Simulation summary

At the PBE0 level, ScInGa2O6 (R3) (remark: doubtful: it includes the strain energy of another functional's geometry) shows an energy of mixing from ScIn3O6 and ScGa3O6 in the R3 structure of 9.916 meV/atom.